Calculated properties

With HSE06 on r²SCAN geometries, we obtain for vacancy-mediated migration of Cu in MoN (space group Pnma) (replacing molybdenum, paired with a molybdenum vacancy, with b < c < a) (remark: not checked against measurements; the perfect host can distort, which makes this less sure; a structure wasn't relaxed in its final electronic state; a hybrid on so coarse a k-mesh is unreliable in a metal; activation energies built on it missed their lab check) a migration energy along [010] of 2.52 eV and a highest saddle-point energy for solute jumps, relative to the most stable solute–vacancy pair of 2.52 eV.

With PBEsol, we obtain for diffusion of the Al vacancy along the coincidence interface of NiAl(110) with Si-terminated 3C-SiC(111) (10:14 lattice match, 10.9° rotation, strains of 1.4% and -0.6% in SiC) (remark: the same calculation in r2SCAN missed its lab check; an idealized interface) a migration barrier along [001] of 1.87 eV, a migration barrier along [1-10] of 1.65 eV, a lowest-direction migration energy relative to bulk of -0.26 eV and a migration barrier in the easiest direction minus the bulk's, plus the segregation energy of -0.68 eV.

With RPBE on r²SCAN geometries, we obtain for Mo migration by the vacancy mechanism in Ir (space group Fm-3m) (on Ir's site, paired with a vacancy of Ir) (remark: not checked against measurements; a lower, disordered structure isn't counted) a migration energy for three-dimensional diffusion of 2.68 eV, a highest saddle-point energy for solute jumps, relative to the most stable solute–vacancy pair of 2.68 eV and a binding energy of the solute–vacancy pair (positive values mean binding) of -0.08 eV.

Calculations on interstitial Mn diffusion in 4H-SiC (path: the lowest for long-range travel within one plane, charge +2) with PBEsol (remark: not checked against measurements) yield a migration barrier of 2.63 eV and a volume of migration, defined as +∂Em/∂p of 2.5 Å3.

With optB86b-vdW on r²SCAN geometries, we obtain for vacancy-mediated migration of W in TaC (space group Fm-3m) (on the Ta sublattice, in a pair with one Ta vacancy) (remark: not checked against measurements; activation energies built on it missed their lab check) a migration energy for three-dimensional diffusion of 5.13 eV and a highest saddle-point energy for solute jumps, relative to the most stable solute–vacancy pair of 4.84 eV.

Calculations on interstitial Si diffusion in Ti2N (space group P42/mnm) with HSE06 on r²SCAN geometries (remark: not checked against measurements; a lower, disordered structure isn't counted; a hybrid on so coarse a k-mesh is unreliable in a metal) yield a migration energy along [001] of 0.56 eV.

With r²SCAN, we obtain for Ni_Al-V_Al pair in Al3Ni5 (space group Cmmm) (with lattice parameters ordered a < b) (remark: this method missed its lab check on diffusion in compounds; a lower form of the defect may exist) an activation energy for migration along [001] of 1.57 eV and a Q∥c (formation plus migration), stoichiometric crystal at 300 °C of 3.60 eV.

Calculations on Al migration by the vacancy mechanism in alpha-Ti (space group P63/mmc) (path: the lowest for long-range travel within one plane, on Ti's site, paired with a vacancy of Ti) with r²SCAN yield a migration barrier of 0.98 eV.

With PBEsol, we obtain for Cu vacancy in Cu3Al (space group Pmmn) (with the a axis shorter than b) (remark: the same calculation in r2SCAN missed its lab check on diffusion in compounds) an Em (∥ a) of 0.90 eV, a diffusion activation energy Q along the a axis, defect formation plus migration, stoichiometric composition at 300 °C of 1.92 eV, a migration barrier along b of 0.85 eV, an activation energy for diffusion along b (formation + migration), stoichiometric crystal at 300 °C of 1.88 eV, a migration energy along b, referenced to the lowest-energy metastable state on the migration path of 0.81 eV and an activation energy for migration along [001] of 0.97 eV.

Calculations on interstitial O diffusion in zinc-blende ZnS (space group F-43m) (path: the lowest for long-range travel, charge -2) with r²SCAN (remark: not checked against measurements) yield a migration barrier of 1.74 eV, a volume of migration, defined as +∂Em/∂p of -8.8 Å3, a dE_m/dε for in-plane biaxial strain, (001) plane (ε > 0 in tension, min. over orientations) of 16 meV/%, a dE_m/dε for in-plane biaxial strain, (001) plane (ε > 0 in tension, max. over orientations) of 44 meV/%, a min. dE_m/dε over orientations (uniaxial stress ∥ [110], tensile ε > 0) of -27 meV/% and an upper limit over orientations of the slope of hopping barrier versus tensile strain, uniaxial loading along [110] of 72 meV/%.

Calculations on interstitial Al diffusion in MoC (space group P-6m2) with r²SCAN (remark: not checked against measurements) yield a migration energy in the (001) plane of 2.13 eV, an upper-bound activation energy for migration in three dimensions of 4.78 eV and a transition-state solution energy of Al, highest saddle, vs. elemental bulk Al of 7.64 eV.

With r²SCAN, we obtain for interstitial Cu diffusion in TaSi2 (space group P6222) (remark: not checked against measurements) a migration energy along [100] of 1.64 eV, a migration energy for three-dimensional diffusion of 1.90 eV and a transition-state solution energy of Cu, highest saddle, vs. elemental bulk Cu of 4.18 eV.

Calculations on V_La–V_Si complex in LaSi2 (space group I41/amd) with r²SCAN (remark: this method missed its lab check on diffusion in compounds; a lower path may exist) yield a migration barrier in the basal plane of 1.84 eV, an Ea for diffusion in the a–b plane, formation energy included, stoichiometric material at 300 °C of 3.35 eV, an activation energy for migration along [001] of 1.84 eV and a Q∥c (formation plus migration), stoichiometric crystal at 300 °C of 3.35 eV.

With PBEsol, we obtain for diffusion of the Ni self-interstitial along the Σ7 (321)[-111] symmetric tilt grain boundary in CsCl-type NiAl (remark: not checked against measurements; may depend on the cell's width) a migration barrier along [1-45] of 1.38 eV, a lowest-direction migration energy relative to bulk of 0.37 eV and a migration barrier in the easiest direction minus the bulk's, plus the segregation energy of -2.84 eV.

With PBEsol, we obtain for diffusion of the W self-interstitial along the coincidence interface of tetragonal WSi2(110) with N-terminated TiN(111) (4:9 lattice match, 0.2° rotation, strains of 1.2% and 0.4% in TiN) (remark: the same calculation in r2SCAN missed its lab check; an idealized interface) a migration barrier along [-111] of 2.60 eV and an in-plane diffusion barrier normal to [-111] of 2.60 eV.

With PBEsol, we obtain for the Al adatom on Al/Y-terminated C15 Al2Y(110) (ideal cut, lowest-energy termination) (remark: the same calculation in r2SCAN missed its lab check on pure metals' adatoms; a lower path may exist; this ideal face wouldn't be stable in equilibrium) a migration energy barrier transverse to [-110] of 2.07 eV.

Calculations on interstitial Mg diffusion in CoSi2 (space group Fm-3m) with optB86b-vdW on r²SCAN geometries (remark: not checked against measurements) yield a migration energy for three-dimensional diffusion of 2.47 eV and a transition-state solution energy of Mg, highest saddle, vs. elemental bulk Mg of 3.84 eV.

Calculations on the Cu vacancy on Al-terminated C2/m CuAl(110) (ideal cut, lowest-energy termination, cell with β = 125°) with RPBE (remark: the same calculation in r2SCAN missed its lab check on pure metals' adatoms; its lowest form is Al vacancy plus Al on Cu's site; a lower path may exist; a lower form of the defect may exist; may depend on the cell's size; this ideal face wouldn't be stable in equilibrium; the path runs obliquely to this direction) yield a migration barrier along [1-10] of 1.19 eV, an energy difference ΔE (saddle point minus unreconstructed defect) for the [1-10] migration path of 0.56 eV, a migration energy barrier transverse to [1-10] of 1.19 eV and a TS energy across [1-10] relative to the unreconstructed defect of 0.56 eV.

Calculations on interstitial Mg diffusion in Ge (path: the lowest for long-range travel, charge +2) with HSE06 yield a migration barrier of 0.79 eV.

With HSE06 on r²SCAN geometries, we obtain for interstitial Cu diffusion in TiB2 (space group P6/mmm) (remark: not checked against measurements; a hybrid on so coarse a k-mesh is unreliable in a metal) a migration energy in the (001) plane of 1.12 eV.

With RPBE, we obtain for a vacancy on the Lu sublattice (V_Lu) in LuAl2 (space group Fd-3m) (remark: the same calculation in r2SCAN missed its lab check on diffusion in compounds) a migration barrier of 0.78 eV and an activation energy for diffusion (formation + migration), stoichiometric crystal at 300 °C of 2.49 eV.

With PBEsol, we obtain for interstitial H diffusion in theta-Al2O3 (space group C2/m) (path: the lowest for long-range travel along one line, charge -1) (remark: not checked against measurements) a migration barrier of 1.14 eV, a volume of migration, defined as +∂Em/∂p of 0.0 Å3, a dE_m/dε for in-plane biaxial strain, (001) plane (ε > 0 in tension) of -11 meV/% and a strain sensitivity of the diffusion (migration) barrier, ∂Em/∂ε, uniaxial stress along [100], tension positive of 98 meV/%.

Calculations on vacancy-mediated migration of Li in TiN (space group Fm-3m) (on the Ti sublattice, in a pair with one Ti vacancy) with PBEsol on r²SCAN geometries (remark: not checked against measurements; activation energies built on it missed their lab check) yield a migration energy for three-dimensional diffusion of 3.45 eV and a highest saddle-point energy for solute jumps, relative to the most stable solute–vacancy pair of 1.76 eV.

With optB86b-vdW on r²SCAN geometries, we obtain for Ga migration by the vacancy mechanism in TiSi2 (space group Fddd) (on Si's site, paired with a vacancy of Si, axes a < b < c) (remark: not checked against measurements; activation energies built on it missed their lab check) a migration energy in the (001) plane of 0.60 eV, an upper-bound activation energy for migration in three dimensions of 0.75 eV and a highest saddle-point energy for solute jumps, relative to the most stable solute–vacancy pair of 0.57 eV.

With HSE06, we obtain for Co migration by the interstitial mechanism in wurtzite AlN (space group P63mc) (path: the lowest for long-range travel within one plane, charge +1) (remark: not checked against measurements) a migration barrier of 1.67 eV and a volume of migration, defined as +∂Em/∂p of 6.5 Å3.

With PBEsol, we obtain for diffusion of the interstitial O along the (211) twin boundary in θ-CuAl2 (remark: not checked against measurements) a migration barrier along [01-1] of 1.54 eV, an in-plane diffusion barrier normal to [01-1] of 1.54 eV, a lowest-direction migration energy relative to bulk of 0.36 eV and a migration barrier in the easiest direction minus the bulk's, plus the segregation energy of -0.05 eV.

Calculations on interstitial As diffusion in ZnGaInO4 (space group P2/m) (with its cations ordered, path: the lowest for long-range travel along one line, charge +3) with PBEsol (remark: not checked against measurements) yield a migration barrier of 1.27 eV.

With RPBE, we obtain for a native Pt interstitial (Pt_i) in AlPt (space group P213) (remark: the same calculation in r2SCAN missed its lab check on diffusion in compounds) a migration barrier of 0.88 eV and an activation energy for diffusion (formation + migration), stoichiometric crystal at 300 °C of 4.57 eV.

Calculations on diffusion of the interstitial H along the (011) twin boundary in MnP-type NiSi with RPBE (remark: not checked against measurements) yield a migration barrier along [100] of 0.42 eV, a migration barrier along [01-1] of 0.42 eV, a lowest-direction migration energy relative to bulk of 0.16 eV and a migration barrier in the easiest direction minus the bulk's, plus the segregation energy of 0.05 eV.

With RPBE on r²SCAN geometries, we obtain for interstitial Ta diffusion in Mo2N (space group I41/amd) (remark: not checked against measurements; the host's order may not be its lowest; the perfect host can distort, which makes this less sure; the ideal crystal is unstable in this method; the whole cell distorts, so it may depend on the cell's size; a lower, rearranged form of the interstitial may be missing; a lower path may be missing) a migration energy along [100] of 1.33 eV, an upper-bound activation energy for migration in three dimensions of 1.79 eV, a transition-state solution energy of Ta, highest saddle, vs. elemental bulk Ta of 6.73 eV and a direct interstitial hopping barrier (no intermediate substitutional configuration) of 1.30 eV.

Calculations on Si migration by the interstitial mechanism in NbN (space group P-6m2) with HSE06 on r²SCAN geometries (remark: not checked against measurements; a hybrid on so coarse a k-mesh is unreliable in a metal) yield a migration energy in the (001) plane of 1.84 eV.

With PBEsol on r²SCAN geometries, we obtain for interstitial Co diffusion in Ta2C (space group P-3m1) (remark: not checked against measurements) a migration energy in the (001) plane of 2.57 eV, an upper-bound activation energy for migration in three dimensions of 3.66 eV and a transition-state solution energy of Co, highest saddle, vs. elemental bulk Co of 6.26 eV.